First-principles data

crystal	space group	system	method	remark	result
AgLaO2	#166	-	the learned potential PET-MAD, at its own relaxed structure and not DFT's	-	equilibrium volume predicted by a machine-learned interatomic potential 19.29 Å3/atom; MLIP formation energy (MLIP-relaxed structures) -2.372 eV/atom; MLIP energy above competing phases (MLIP-relaxed structures) 31 meV per atom
Mn4PbAs2	#194	-	r2SCAN with spin-orbit coupling, self-consistent	-	K (self-consistent r2SCAN+SOC) 11.33 MJ/m³; MCA energy per magnetic atom calculated self-consistently with r²SCAN 2.329 meV
Ni2MnO4	#74	-	r2SCAN+U	-	rigidity modulus 80 GPa; Young modulus 202 GPa
Cu5RuO4	P-1	-	DFT-r2SCAN	the magnetic order is undecided	net magnetization 0.00 Bohr magnetons per atom
ZrV2O5	Cmc21	-	r2SCAN+U	-	atomic volume 12.4 Å3/atom
K2Sr2RuNb3O12	#65	double counting: following, bands: r2scan, kelvin: 600	r2SCAN+DMFT at 600 K	-	spectral weight on magnetic ions normalised to the total at the poorer edge of the DMFT energy gap, assigned 0 if there is no gap or a broad band sets it 0.00 %
ScInS2	#194	-	DFT-r2SCAN	-	bulk modulus 52 GPa
Ga3VO6	#8	-	r2SCAN+U	-	maximum local magnetic moment 1.51 μ_B; saturation magnetic polarisation Js 0.00 T; energy gain of the FM state over the most stable alternative spin configuration -19 meV per magnetic atom
Zr2Sn4Ta2O13	#1	-	DFT-r2SCAN	-	bulk modulus 109 GPa
ZrAs2Se5	#164	-	r2SCAN+rVV10	-	calculated density 5.45 g/cm³; ΔE vs. competing phases 28 meV per atom; atomization energy per atom 3.85 eV/atom
BaV3Rh5	#12	-	DFT-r2SCAN	-	formation energy -0.34 eV/atom
NiCu4P2	#63	-	r2SCAN+rVV10	-	calculated density 7.03 g/cm³; ΔE vs. competing phases 20 meV per atom; atomization energy per atom 4.25 eV/atom; electronic DOS g(EF) 0.42 per eV per atom